We ran HSE06 on F incorporated on the O sublattice complexed with the H interstitial in low quartz (SiO2) (charge -1, spin 1/2, about C1 symmetry, nucleus: O with 2 Si at 1.59 to 1.68 Å, 3.62 Å from the atom with the most spin) (remark: this charge is never the stable one) and found that its principal component of A(¹⁷O) with the smallest absolute value is -10.2 MHz, its ¹⁷O A-tensor eigenvalue of intermediate magnitude is -10.4 MHz, its largest-magnitude principal value of the ¹⁷O hyperfine tensor is -18.7 MHz and its core-polarization contribution to the ¹⁷O isotropic hyperfine coupling constant is 1.92 MHz.
We ran LAK on r2SCAN geometries on a Zn atom (bonded to 5 O; 3.97 Å from the defect) at interstitial H (charge -1; as H on metal; nearest metals Ga at 1.6 Å, Ga at 2.6 Å, In at 2.7 Å, Zn at 2.9 Å and Ga at 3.0 Å) in a-InGaZnO4 (remark: such values missed their lab check; a learned potential made the glass; usually not the lowest form at this charge) and found that its ⁶⁷Zn C_Q is -25.4 MHz.